Calculated properties

When the removal of one surface atom as ZrF4(g) on rearranged fluorinated m-ZrO2(-111) with surface F, after HF adsorption to a coverage of 4.5 nm⁻² (in-plane supercell area: 1.33 nm2) is calculated with rev-vdW-DF2//r²SCAN+rVV10 (remark: not checked against measurements; a rebuilt layer, which a real surface needn't reach; an upper bound), the minimum removal energy over the sites sampled, any ligands coming from the surface is 2.03 eV.
When La2PBr2 [P-3m1] (r2SCAN-optimized geometry) is calculated with PBEsol + Boltzmann transport with a constant mean free path (remark: not checked against measurements; without dispersion, so weakly bound layers or chains may lie too far apart), the three-axis average of the transverse orbital MR at a field-mean free path product of 100 T nm is 0.44 %, the three-axis average of the transverse orbital MR at a field-mean free path product of 1000 T nm is 30 %, the orbital Δρ∥/ρ0 averaged over three axes at Bℓ = 100 T·nm is 0.16 % and the orbital Δρ∥/ρ0 averaged over three axes at Bℓ = 1000 T·nm is 12 %.
When a shorted capacitor of tetragonal (P4mm) BaTiO3 (001) between SrO-ended SrRuO3(001) electrodes (17 cation planes thick, ending in TiO2, cubic perovskite SrRuO3 strained to fit the film, abrupt single-domain model, with Zr in place of all the outermost cations at its top interface, polarized away from the top interface) is calculated with PBEsol on r²SCAN+rVV10 geometries (remark: not checked against measurements; a band edge is near the Fermi level in r2SCAN+rVV10, so carriers may spill into the film), the out-of-plane electric field in the film (negative when opposite to the polarization) is -1.6 MV/cm.
We ran CCSD(T)//ωB97X-D3(BJ) on the RhCl2⁻ + O dissociation channel of electron attachment to an isolated RhOCl2 molecule (remark: not checked against measurements; a large triples correction) and found that its 0 K thermochemical limit for the reaction is 0.28 eV.
When the band of the Si-Si stretch of SiH3 bonded to Si (mixed with the motion of the slab's own bonds; one mode per cell) at the reacting site after the step SiH4(g) → SiH3* + H* (at the two atoms of one dimer (bare Si and bare Si)) on clean Si0.5Ge0.5(001)-2×1 (slab model with a cell area of 2.5 nm²) is calculated with GGA-PBEsol (remark: the product may have lower forms), the ω_harm is 451 cm⁻¹.
When the dissociation step *CCHCHCCHC → *CHCCHCHC + *C on the (10-11) facet of Ru is calculated with rev-vdW-DF2 (remark: not checked against measurements), the surface reaction energy ΔE, each adsorbate in its own cell is -0.06 eV.
We ran B3LYP-D4/C-PCM on the first intermediate in the aqueous cleavage of the Si-O bond of Si(OH)3-OAl(OH)2(H2O) (a cluster model of a silicate of Al) by H3PO4 (3 further explicit waters, etchant at 1 mol/L, associative path; at this point: adduct) and found that its interatomic distance r(Si-O) for the bond to the departing group is 1.620 Å.
We ran ωB97M-V//ωB97X-D3(BJ) on the gas-phase dissociative electron attachment e⁻ + V(OMe)4 → V(OMe)3⁻ + OCH3 (remark: not checked against measurements) and found that its 0 K thermochemical limit for the reaction is 2.55 eV.
We ran rev-vdW-DF2 on the reaction Ir(C2H4)2(Cp)* → Ir(C2H4)2* + (Cp)* on Ir(111) (remark: this method missed its lab check; the path may rise further; only an estimate, as no saddle converged) and found that its activation energy from the adsorbed reactant is 0.56 eV and its apparent activation energy relative to the gas-phase reactant is -0.51 eV.
When C on O's site next to a vacancy of O in monoclinic HfO2 [P21/c] (in its lowest form at each charge) is calculated with HSE (remark: not checked against measurements), the shift of the defect formation energy on -1.5% hydrostatic volume change, q = -2, Fermi level pinned at the valence band maximum is 139 meV, the shift of the defect formation energy on +1.5% hydrostatic volume change, q = -2, Fermi level pinned at the valence band maximum is -105 meV, the ΔE_form (-2% biaxial strain, (001) plane, q = -2, EF at VBM) is 290 meV, the ΔE_form (+2% biaxial strain, (001) plane, q = -2, EF at VBM) is -238 meV, the ΔE^f (q = -2, EF = Ev, σ ∥ [100], ε = -1%) is 130 meV and the ΔE^f (q = -2, EF = Ev, σ ∥ [100], ε = +1%) is -127 meV.
We ran r²SCAN on an ordered alloy with Ga substituting for 1 of 4 Al atoms in AlN [P63mc] (wurtzite-type, uncharged Al3GaN4 cell in space group P3m1 with full (0001) monolayers of Ga, [0001] tensile loading with all other stresses relaxed to zero) and found that its ε_trans along [2-1-10] at ε_axial = +15% is -1.2 %, its ε_trans along [2-1-10] at ε_axial = +16.2% is -1.2 % and its ε_trans along [2-1-10] at ε_axial = +17.5% is -1.1 %.
When an O atom (bonded to 1 In and 3 Zn; 3.64 Å from the defect) at an O vacancy (charge +2; the missing O was bonded to 1 Ga and 3 Zn; nearest metals Zn at 2.1 Å, Ga at 2.3 Å, Zn at 2.5 Å, Zn at 2.6 Å and Zn at 3.1 Å) in amorphous 1:3:6 indium-gallium-zinc oxide is calculated with LAK on r²SCAN geometries (remark: such values missed their lab check; a learned potential made the glass; includes a lasting rearrangement of the glass), the ¹⁷O QCC (C_Q) is -2.34 MHz.
When a two-atom system of uncharged Kr and Sb in free space (best candidate found for the electronic ground state) is calculated with scalar-relativistic r²SCAN, the E(HOMO) at a distance of 3.5 Å is -5.54 eV and the E(HOMO) at a distance of 3.75 Å is -5.67 eV.
When gaseous MgF is calculated with PBE0-D3(BJ), the total dipole moment is 3.24 D, the energy of the highest occupied molecular orbital is -5.75 eV, the calculated HOMO–LUMO gap is 3.11 eV, the zero-point energy (ZPE) is 4.2 kJ mol⁻¹, the standard molar entropy at 298 K is 221 J/(mol K) and the harmonic frequency of the mode with the highest IR intensity is 695 cm⁻¹.
We ran ωB97X-D3(BJ) on the transition state of the gas-phase ligand exchange Ir(acac)(CO)2 + AlCl3 → IrCl(CO)2 + Al(acac)Cl2 (singlet path, step 2 of 2; acac: acetylacetonate) and found that its Al–O distance (bond formed in the reaction) is 1.83 Å and its MBO(Al–O) for the bond formed during the reaction is 1.40.
We ran r²SCAN on substitutional Mg on an In site with added H near the amorphous HfO2/amorphous In2O3 interface (within non-crystalline In2O3, 3.0 Å from interface no. 1) (remark: one site in one model; includes a wider rearrangement of the stack; not checked against measurements) and found that its dissociation energy for release of a free H atom, defect charge q = +1 in both initial and final states is 4.40 eV and its binding energy of H relative to a free H atom (positive if bound), Fermi level at midgap of amorphous In2O3 is 4.79 eV.
We ran HSE06 (relaxed in HSE06) + transition-state theory with r²SCAN prefactors on an O vacancy with two H inside, in amorphous InGaZnO (cation ratio In:Ga:Zn = 3:1:2) (averaged over sites) (remark: a learned potential made the glass; not checked against measurements; in r2SCAN it would probably ionise first at some sites; a larger cell would probably lower r2SCAN's barrier at some sites) and found that its log10 of the lowest-barrier reaction rate (per second) from two H on metals to one H on metal and a hydroxyl at 100 °C in charge state 0 is -1.6, its log10 of the lowest-barrier reaction rate (per second) from two H on metals to one H on metal and a hydroxyl at 250 °C in charge state 0 is 2.5 and its log10 of the lowest-barrier reaction rate (per second) from two H on metals to one H on metal and a hydroxyl at 400 °C in charge state 0 is 4.9.
When a surface Zn atom (bonded to 3 O, and to Cl of the adsorbate; 1.5 Å below the adsorbate-free surface's top heavy atom) beside reacted Cl2 (split into Cl (on Zn) and Cl (on O and Zn)) on pristine am-InGaZnO4 surface (surface coverage 0.86 nm⁻²) is calculated with r²SCAN+rVV10 (remark: one small patch, and a learned potential made the glass; other products may be lower), the smallest bonded Zn–O distance is 1.88 Å, the max. Zn-O bond distance is 2.14 Å and the Zn–Cl bond length to the adsorbate is 2.27 Å.
We ran ωB97M-V//ωB97X-D3(BJ) on gaseous Si(N(CH3)2)3 and found that its ground-state spin multiplicity (2S+1) is 2.
When Rh(acac)(CO) adsorbed on Rh(111) (acac: acetylacetonate) is calculated with rev-vdW-DF2, the Rh–C bond length in the adsorbate is 1.98 Å.
When Al on Si's site next to interstitial F in 4H-SiC [P63mc] (4H polytype, charge 0, Cs symmetry, local vibrational mode: the 2nd highest of 4, mostly of atoms other than the defect's F and Al, in a phonon gap) is calculated with r²SCAN (remark: its lab check passed, but had no case like this), the change in harmonic vibrational frequency when carbon-13 replaces one carbon-12 atom 2.36 Å from the defect's aluminum is -14.6 cm⁻¹.
We ran rev-vdW-DF2//r²SCAN+rVV10 on tricarbonyl(trimethylenemethane)ruthenium adsorbed on a full inhibitor layer of butanethiol (bound by BuSH → C4H9S* + ½ H2; 6.1 per nm²) on clean Cu(111) (1.48 nm² periodic slab model) (remark: not checked against measurements) and found that its energy of molecular adsorption, with negative values meaning bound is -0.27 eV.
When the gas-phase reaction Ir(hfac)(CO)2 + H2 → IrH(CO)2 + Hhfac (hfac: hexafluoroacetylacetonato) is calculated with ωB97M-V (remark: not checked against measurements; the saddle lies below the separated products; oxidative addition wasn't searched), the single-step enthalpy of the transition state relative to separated reactants at 298 K is 108.5 kJ mol⁻¹, the ΔG‡ (298 K, 1 bar), one step, relative to separated reactants is 137 kJ mol⁻¹, the ΔG‡ (500 K, 1 bar), one step, relative to separated reactants is 159 kJ mol⁻¹, the ΔG‡ (700 K, 1 bar), one step, relative to separated reactants is 182 kJ mol⁻¹ and the ΔS‡ (298 K, 1 bar), one step, relative to separated reactants is -97 J/(mol K).
When the thermal ALD cycle RuH2(PF3)4 → purge → Al(CH3)2Cl → purge → H2 → purge for RuAl on the Al-terminated (100) surface of RuAl (doses: 10 Pa for 2 s then 100 Pa for 10 s then 100 Pa for 10 s, with 5 s purges) is calculated with a mean-field microkinetic model on optB88-vdW//rev-vdW-DF2 (worse than guessing on published processes) (remark: this model missed its lab check; growth from the precursor alone may be false; no growth of RuAl, with solid RuP2 favoured; that may be false, as this functional puts deposition too far uphill), the net areal density of Al atoms added per cycle at 100 °C is 0.00 atoms/nm² and the net areal density of Ru atoms added per cycle at 100 °C is 0.00 atoms/nm².